Crystal  Case  Functional  Remark  Result
amorphous HfO₂ with 6.7×10¹⁴ OH/cm²  reaction [C4H9S]* + ZnEt2 → Et* + [C4H9S]ZnEt (ZnEt2 = diethylzinc) at a full inhibitor layer of butanethiol (bound by BuSH + OH* → C4H9S* + H2O; 3.3 per nm²), less one molecule per cell,, 1.19 nm² surface unit cell, gas-phase pressure of 10 Pa  transition-state theory on ωB97M-V//r2SCAN+rVV10  not checked against measurements; one patch of a glass that a learned potential made; with estimated vibrations  log10 of the first-order rate constant for reaction of the adsorbed species, in s⁻¹, at 250 °C 3.0
bare W(110) slab  bis(cyclopentadienyl)dihydridomolybdenum adsorbed on a full inhibitor layer of butanethiol (bound by BuSH → C4H9S* + ½ H2; 6.1 per nm²), less one molecule per cell,, 1.48 nm² surface unit cell, gas-phase pressure of 10 Pa  transition-state theory on rev-vdW-DF2//r2SCAN+rVV10  not checked against measurements; the reference layer relaxed to a lower form; with estimated vibrations  log10 of the equilibrium fractional coverage by the intact molecule at 250 °C, ignoring reactions -9.5
OH-terminated α-cristobalite SiO₂(101) (single silanols, 4.9 OH/nm²)  HfCl4 adsorbed on a full inhibitor layer of (dimethylamino)trimethylsilane (bound by SiMe3(NMe2) + H* → SiC3H9* + C2H7N; 2.5 per nm²), 1.63 nm² surface unit cell, gas-phase pressure of 10 Pa  transition-state theory on HSE06-D3(BJ)//r2SCAN+rVV10  not checked against measurements; with estimated vibrations  log10 of the equilibrium fractional coverage by the intact molecule at 250 °C, ignoring reactions -8.7
β-Si3N4(0001) with 6.0 OH and 6.0 NH per nm², carrying the product of O-H* + Ru(PhEt)(Et-chd) → O-Ru(PhEt)(Et-chd·H)*  reaction Ru(PhEt)(Et-chd·H)* + H2 → RuH(PhEt)(Et-chd·H)* + H* (with that H on an atom that held the fragment), 1.50 nm² surface unit cell, gas-phase pressure of 10 Pa  transition-state theory on ωB97M-V//r2SCAN+rVV10  not checked against measurements; a lower path may exist; the slab has a lower form; with estimated vibrations  log10 of the first-order rate constant for reaction of the adsorbed species, in s⁻¹, at 250 °C 1.8